{"compound": "tetragonal CaLi₂Si(110) slab", "space_group": "P4/mmm", "system": "thickness t = 5.0 Å", "method": "PBEsol+D3(BJ)", "remark": "doubtful: it includes the strain energy of another functional's geometry", "surface energy [J/m2]": 0.72}
{"compound": "rhombohedral AlCd(101̄0) slab", "space_group": "R3̄m", "system": "thickness t = 5.1 Å", "method": "DFT (PBEsol)", "surface energy [J/m2]": 0.59}
{"compound": "tetragonal Gd₂O₂Se(101) slab", "space_group": "I4/mmm", "system": "thickness t = 10.9 Å", "method": "DFT (PBEsol)", "surface energy [J/m2]": 0.91}
{"compound": "rhombohedral SnZnN₂(112̄0) slab", "space_group": "R3m", "system": "thickness t = 6.8 Å", "method": "DFT (PBEsol)", "remark": "doubtful: it includes the strain energy of another functional's geometry", "surface energy [J/m2]": 1.43}
{"compound": "Co2NiSi6", "space_group": "Immm", "system": "(110) surface, 6.1 Å film", "method": "DFT-LDA", "surface energy [J/m2]": 1.61}
{"compound": "ε-Ti₂N(100) slab", "space_group": "P4₂/mnm", "system": "thickness t = 9.8 Å", "method": "DFT (PBEsol)", "surface energy [J/m2]": 3.09}
{"compound": "orthorhombic ordered PtIn₁.₅Al₀.₅(010) slab", "space_group": "Cmmm", "system": "thickness t = 18.8 Å", "method": "DFT (PBEsol)", "surface energy [J/m2]": 1.26}
{"compound": "rutile VO2", "space_group": "P42/mnm", "system": "(001) surface, 7.0 Å film", "method": "MACE-MPA-0 (machine-learned potential)", "surface energy [J/m2]": 1.36}
{"compound": "trigonal Sc₂GaN₃(101̄0) slab", "space_group": "P3̄m1", "system": "thickness t = 10.9 Å", "method": "DFT (PBEsol)", "remark": "doubtful: it includes the strain energy of another functional's geometry", "surface energy [J/m2]": 2.78}
{"compound": "Mg2SnSiN4", "space_group": "I-4", "system": "(100) surface, 7.1 Å film", "method": "DFT-LDA", "remark": "doubtful: it includes the strain energy of another functional's geometry", "surface energy [J/m2]": 3.18}
{"compound": "Cu2InAlO4", "space_group": "P-3m1", "system": "(10-10) surface, 13.3 Å film", "method": "DFT (PBEsol)", "surface energy [J/m2]": 0.48}
{"compound": "orthorhombic Sn₂Zr(010) slab", "space_group": "Fddd", "system": "thickness t = 12.1 Å", "method": "PET-OMAD-S (machine-learned potential)", "surface energy [J/m2]": 1.26}
{"compound": "monoclinic ordered W₀.₅Mo₀.₅Si₂(110) slab", "space_group": "C2/m", "system": "thickness t = 6.0 Å", "method": "DFT (PBE)", "surface energy [J/m2]": 2.21}
{"compound": "FeSi-type RuSi", "space_group": "P213", "system": "(001) surface, 9.5 Å film", "method": "DFT-LDA", "remark": "doubtful: it includes the strain energy of another functional's geometry", "surface energy [J/m2]": 2.55}
{"compound": "monoclinic CoAs₂(001) slab", "space_group": "P2₁/c", "system": "thickness t = 10.6 Å", "method": "DFT (PBE)", "remark": "doubtful: it includes the strain energy of another functional's geometry", "surface energy [J/m2]": 1.06}
{"compound": "WGeSi", "space_group": "C2/m", "system": "(001) surface, 12.2 Å film", "method": "PET-OMAD-S (machine-learned potential)", "surface energy [J/m2]": 1.56}
{"compound": "Li", "space_group": "Fm-3m", "system": "(001) surface, 12.9 Å film", "method": "PET-OMat-S (machine-learned potential)", "surface energy [J/m2]": 0.44}
{"compound": "3R-CaSi₂(112̄0) slab", "space_group": "R3̄m", "system": "thickness t = 7.6 Å", "method": "r2SCAN meta-GGA", "surface energy [J/m2]": 1.20}
{"compound": "Ir2GeSi", "space_group": "P21", "system": "(100) surface, 4.8 Å film", "method": "DFT (PBE)", "surface energy [J/m2]": 0.94}
{"compound": "tetragonal VHfO₄(100) slab", "space_group": "P4̄2₁m", "system": "thickness t = 7.0 Å", "method": "DFT (PBEsol)", "surface energy [J/m2]": 1.00}
{"compound": "Pb5S3SeTe", "space_group": "R3m", "system": "(11-20) surface, 6.4 Å film", "method": "PET-OMat-S (machine-learned potential)", "surface energy [J/m2]": 0.41}
{"compound": "tetragonal CuLaSbO(100) slab", "space_group": "P4/nmm", "system": "thickness t = 8.2 Å", "method": "DFT (PBE)", "surface energy [J/m2]": 0.62}
{"compound": "hexagonal Cd₃Sc(0001) slab", "space_group": "P6₃/mmc", "system": "thickness t = 12.0 Å", "method": "WC", "remark": "doubtful: it includes the strain energy of another functional's geometry", "surface energy [J/m2]": 1.04}
{"compound": "monoclinic Pt₃Se₂Te₄(010) slab", "space_group": "Cm", "system": "thickness t = 7.9 Å", "method": "r²SCAN+SOC", "remark": "doubtful: it includes the strain energy of another functional's geometry", "surface energy [J/m2]": 0.80}
{"compound": "orthorhombic Sr₃P₄(010) slab", "space_group": "Fdd2", "system": "thickness t = 12.9 Å", "method": "PBE+D3(BJ)", "remark": "doubtful: it includes the strain energy of another functional's geometry", "surface energy [J/m2]": 0.75}
{"compound": "monoclinic Mo₃Nb₂(100) slab", "space_group": "C2/m", "system": "thickness t = 13.1 Å", "method": "PET-MAD-S 1.6 (machine-learned potential)", "surface energy [J/m2]": 2.89}
{"compound": "Zr3CN2", "space_group": "Immm", "system": "(010) surface, 9.3 Å film", "method": "DFT (PBE)", "surface energy [J/m2]": 1.40}
{"compound": "rhombohedral CoAgO₂(112̄0) slab", "space_group": "R3̄m", "system": "thickness t = 4.3 Å", "method": "DFT (PBEsol)", "surface energy [J/m2]": 1.59}
{"compound": "hcp La(101̄0) slab", "system": "thickness t = 15.9 Å", "method": "DFT-LDA", "remark": "doubtful: it includes the strain energy of another functional's geometry", "surface energy [J/m2]": 0.92}
{"compound": "trigonal Ti₃CN₂(101̄0) slab", "space_group": "P3̄m1", "system": "thickness t = 7.8 Å", "method": "SevenNet-l3i5 (machine-learned potential)", "surface energy [J/m2]": 2.80}
{"compound": "wurtzite BN(101̄0) slab", "system": "thickness t = 13.2 Å", "method": "PET-OMat-S (machine-learned potential)", "surface energy [J/m2]": 2.04}
{"compound": "CoNiAl2", "space_group": "P21", "system": "(001) surface, 4.6 Å film", "method": "DFT (PBEsol)", "surface energy [J/m2]": 2.08}